Simulation summary

Q: What does rev-vdW-DF2 give for an ordered monolayer of the amine C4H11N (R-NH2 → RNH2*, R = butyl) on clean Pd(111) single-crystal surface (4.36 × 10¹⁴ molecules/cm², 2 per cell) (remark: this kind of calculation missed its lab check; r2SCAN+rVV10's magnetism here may be an artefact; such tilts were far too large)?
A: The average inclination of the tails to the substrate normal is 49.5 deg.

Q: What does rev-vdW-DF2 give for an ordered monolayer of the alcohol C4H10O (R-OH → RO* + ½ H2, R = butyl) on clean Ir(111) single-crystal surface (4.49 × 10¹⁴ molecules/cm², 2 per cell) (remark: this kind of calculation missed its lab check; such tilts were far too large)?
A: The average inclination of the tails to the substrate normal is 42 deg.

Task: estimate the rev-vdW-DF2 result for an ordered monolayer of the thiol C4H10S (R-SH → RS* + H*, R = butyl, H* on a surface anion) on bare GaN(10-10) (4.06 molecules per nm², 2 per cell) (remark: this kind of calculation missed its lab check; such tilts were far too large).
Answer: average inclination of the tails to the substrate normal 50 deg

Q: What does rev-vdW-DF2 give for an ordered monolayer of the aminosilane C22H49NSi (O-H* + R-SiMe2(NMe2) → O-SiMe2R* + HNMe2, R = octadecyl) on hydroxylated wurtzite ZnO(0001), with 5.6 bridging OH per nm² (2.22 × 10¹⁴ molecules/cm², 2 per cell) (remark: this kind of calculation missed its lab check; the polar slab has an unscreened field; such tilts were far too large)?
A: The average inclination of the tails to the substrate normal is 65 deg.

Q: What does rev-vdW-DF2 give for an ordered monolayer of the carboxylic acid C13H26O2 (R-COOH → RCOO* + ½ H2, R = dodecyl) on bare CoSi2(111), ending in a Si-Co-Si trilayer (5.47 molecules per nm², 2 per cell) (remark: this kind of calculation missed its lab check; such tilts were far too large; includes a rearrangement of the surface)?
A: The average inclination of the tails to the substrate normal is 20.5 deg.

Q: What does rev-vdW-DF2 give for an ordered monolayer of the alcohol C18H38O (R-OH → RO* + H*, R = octadecyl, H* on a surface anion) on bare rutile SnO2(110) (4.66 molecules per nm², 2 per cell) (remark: this kind of calculation missed its lab check; sensitive to the slab's thickness; such tilts were far too large; protons moved, so the layer isn't quite the equation's product)?
A: The average inclination of the tails to the substrate normal is 36.5 deg.